First-principles data

ZnCl2 in R-3m, P = 1.5 GPa by PBE+D3(BJ) -> cell parameter a 3.522 Å, unit-cell parameter c 16.86 Å, mass density 3.748 g cm⁻³, mean distance to the closest neighbouring atom 2.454 Å, min. Zn–1NN distance 2.454 Å, longest Zn–X distance (X = first-shell neighbor) 2.454 Å [observed: ZnCl2 (phase not stated) at ambient pressure: density = 2.91 g/cm³]
TaWMo2S8 in Pmm2 by PBE+D3(BJ) -> cell parameter a 3.191 Å, unit-cell edge length b 11.97 Å, unit-cell parameter c 5.534 Å, mass density 6.387 g cm⁻³, mean distance to the closest neighbouring atom 2.411 Å, min. S–1NN distance 2.407 Å
Ge3Si3N8 in P-6, +0.5% biaxial strain in the (0001) plane by PBE -> cell parameter a 7.925 Å, unit-cell parameter c 3.009 Å, mass density 4.202 g cm⁻³, mean distance to the closest neighbouring atom 1.779 Å, min. N–1NN distance 1.748 Å, longest N–X distance (X = first-shell neighbor) 1.876 Å
InGaP2 in Cm, -0.5% biaxial strain in the (001) plane by PBEsol -> cell parameter a 13.19 Å, unit-cell edge length b 3.970 Å, unit-cell parameter c 11.38 Å, mass density 4.552 g cm⁻³, mean distance to the closest neighbouring atom 2.394 Å, min. In–1NN distance 2.503 Å
ScTaH2 in Pmmm, -1.5% equibiaxial strain in (001) by PBEsol -> cell parameter a 2.975 Å, unit-cell edge length b 2.979 Å, unit-cell parameter c 4.949 Å, mass density 8.630 g cm⁻³, mean distance to the closest neighbouring atom 1.915 Å, min. Ta–1NN distance 1.895 Å
Ba2ZrTiO6 in P4/mmm, +1% strain applied along the [001] axis by PBEsol -> cell parameter a 4.096 Å, unit-cell parameter c 8.222 Å, mass density 6.135 g cm⁻³, mean distance to the closest neighbouring atom 2.180 Å, min. O–1NN distance 1.958 Å, longest O–X distance (X = first-shell neighbor) 2.153 Å
Li8HfO6 in R-3, -1% biaxial strain in the (0001) plane by PBE -> cell parameter a 5.437 Å, unit-cell parameter c 15.58 Å, mass density 4.122 g cm⁻³, mean distance to the closest neighbouring atom 1.929 Å, min. O–1NN distance 1.879 Å, longest O–X distance (X = first-shell neighbor) 2.136 Å
InAlN2 in P3m1, -1.5% biaxial strain in the (0001) plane by LDA -> cell parameter a 3.234 Å, unit-cell parameter c 5.459 Å, mass density 5.703 g cm⁻³, mean distance to the closest neighbouring atom 1.930 Å, min. N–1NN distance 1.850 Å, longest N–X distance (X = first-shell neighbor) 2.151 Å
Be2Zn2S3Se in P3m1 by PBE -> cell parameter a 3.698 Å, unit-cell parameter c 12.23 Å, mass density 3.715 g cm⁻³, mean distance to the closest neighbouring atom 2.208 Å
AlB3N4 in Imm2 by PBE+D3(BJ) -> cell parameter a 2.640 Å, unit-cell edge length b 12.67 Å, unit-cell parameter c 4.707 Å, mass density 2.434 g cm⁻³, mean distance to the closest neighbouring atom 1.500 Å, min. Al–1NN distance 1.661 Å
SrTiO3 in Imma, -1.5% uniaxial strain along [100] by PBEsol -> cell parameter a 5.425 Å, unit-cell edge length b 7.802 Å, unit-cell parameter c 5.546 Å, mass density 5.191 g cm⁻³, mean distance to the closest neighbouring atom 2.075 Å, min. Ti–1NN distance 1.945 Å [observed: unstrained SrTiO3 (tausonite, cubic perovskite, Pm-3m): density = 5.12 g/cm³]
PHF2 in P212121, -2.25% equibiaxial strain in (001) by r2SCAN+D3(BJ) -> cell parameter a 4.170 Å, unit-cell edge length b 5.961 Å, unit-cell parameter c 7.554 Å, mass density 2.476 g cm⁻³, mean distance to the closest neighbouring atom 1.506 Å, min. F–1NN distance 1.598 Å
ZrGeO4 in I-4m2, +3% equibiaxial strain in (110) by r²SCAN -> cell parameter a 3.820 Å, unit-cell parameter c 10.51 Å, mass density 4.945 g cm⁻³, mean distance to the closest neighbouring atom 1.948 Å, min. O–1NN distance 1.914 Å, longest O–X distance (X = first-shell neighbor) 2.428 Å
GeSi5C6 in P3m1, +3% strain applied along the [11-20] axis by PBEsol -> cell parameter a 3.110 Å, unit-cell parameter c 15.20 Å, mass density 3.654 g cm⁻³, mean distance to the closest neighbouring atom 1.894 Å, min. C–1NN distance 1.886 Å, longest C–X distance (X = first-shell neighbor) 1.986 Å
CoFe in P21/m by PBEsol -> cell parameter a 2.427 Å, unit-cell edge length b 3.946 Å, unit-cell parameter c 4.624 Å, mass density 8.751 g cm⁻³, mean distance to the closest neighbouring atom 2.392 Å, conventional unit cell angle β 100.4 ° [observed: CoFe (phase not stated): density = 8.3 g/cm³ (Permendur, nominal 50% Co)]
PdNi in R-3m, -1% strain applied along the [11-20] axis by PBE -> cell parameter a 2.699 Å, unit-cell parameter c 12.73 Å, mass density 10.31 g cm⁻³, mean distance to the closest neighbouring atom 2.630 Å, min. Pd–1NN distance 2.630 Å, longest Pd–X distance (X = first-shell neighbor) 2.699 Å